At the r2SCAN+U+rVV10 level, manganese trichloride [P1̄, #2] shows a hole density of states mass of 18 m_e, an effective density of valence states at 300 K of 2e+21 per cm³ and a distance to the next valence band of its spin of 0.23 eV.
At the r2SCAN meta-GGA level, FeMoN₂ [P6₃/mmc, #194] shows a field gradient Vzz (Fe) of -1.79 ×10²¹ V/m², a field gradient's asymmetry (Fe) of 0.00, a field gradient Vzz (Mo) of -2.94 ×10²¹ V/m², a field gradient's asymmetry (Mo) of 0.00, a quadrupole coupling size (Mo) of 1.56 MHz and a highest NQR line (Mo) of 0.469 MHz.
According to r2SCAN meta-GGA, YAu3Ga2 [C2/m] has a nearest neighbours (Au–Ga) of 2.55 Å and a nearest neighbours (Y–Au) of 3.06 Å.
At the r2SCAN meta-GGA level, ZrZnInGa [Pmmm] shows a unscreened plasma energy of free electrons of 5.72 eV, a least unscreened plasma energy over polarisations of 5.50 eV, a lowest plasmon of 14.16 eV, a sunlight absorbed by an opaque piece of 44 %, a daylight through a 10 nm film of 13 % and a width of hyperbolic range of 0.00 eV.
According to r2SCAN meta-GGA, Sc2RhSi3 [P63/mmc] has a mean Bader charge (Sc) of 1.61 e, a mean Bader charge (Rh) of -1.63 e and a mean Bader charge (Si) of -0.53 e.
According to r2SCAN meta-GGA, Na3Tb3ZrS8 [R-3m] has a hole mass (in the ab plane) of 0.74 m_e and a hole mass (along c) of 3.0 m_e.
At the r2SCAN+rVV10 level, RbTlS₂ [I4/mcm, #140] shows an energy of formation of -0.80 eV per atom.
According to r2SCAN meta-GGA, Sc₃RhPd₂Ga₃ [P6̄2m, #189] has a unscreened plasma energy of free electrons of 3.09 eV, a least unscreened plasma energy over polarisations of 2.95 eV, a lowest plasmon of 13.33 eV, a sunlight absorbed by an opaque piece of 45 %, a daylight through a 10 nm film of 24 % and a width of hyperbolic range of 0.00 eV.